DFT results

1. twin boundary parallel to (100) in β-phase Ga2O3: DFT-r2SCAN smallest Ga-Ga interatomic spacing 3.04 angstrom, smallest Ga-O interatomic separation 1.83 angstrom, smallest O-O interatomic spacing 2.61 angstrom